Calculated properties

Formula, Symmetry, System, Functional, Remark, Result
barium tritelluride, No. 113, -, PBE0, -, calculated VBM–CBM gap 2.18 eV
SrPd₄As₂, No. 65, -, isotropic Eliashberg theory in r2SCAN, -, isotropic Eliashberg Tc (r2SCAN) 2.6 K
Fe₃Rh, No. 123, "j: 1.1, double counting: fixed, bands: r2scan, kelvin: 600", "r2SCAN+DMFT at 600 K with J = 1.1 eV and a fixed double counting, paramagnetic, with an assumed rate for phonons", -, paramagnetic ρ_DMFT(600 K) 94 micro-ohm cm; DMFT thermopower in the paramagnetic state at 600 K 1 uV/K
AuAsO₄, No. 15, -, r2SCAN meta-GGA, -, electronic contribution to the dielectric constant from r2SCAN 4.13
MnIrO₄, No. 65, temperature: 300, Boltzmann equation in r2SCAN, "without scattering by electrons or spins; metallic, and in good metals electrons carry most of the heat; the lattice part leaves out scattering by electrons, so may be too high", "directionally averaged lattice thermal conductivity κL at 300 K from the r2SCAN phonon BTE 40.91 W/(m·K); smallest principal value of the lattice thermal conductivity tensor at 300 K from the Boltzmann transport equation with r²SCAN 28.17 W/(m·K); ratio of κL in the most conductive direction to that in the least conductive at 300 K (Boltzmann transport, r²SCAN) 2.17"
LiBS₃, No. 62, -, r2SCAN+rVV10, -, elastic shear modulus 42 GPa; Young's modulus 99 GPa
orthorhombic Y₂TiO₅, No. 62, -, r2SCAN meta-GGA, -, volume per atom 13.4 Å³/atom
LaPtIn, P-62m, -, "Meep, on r2SCAN", -, wire-grid polarizer extinction ratio at 365 nm 28.3 dB; transmittance of the wire-grid polariser at a wavelength of 365 nm 65 %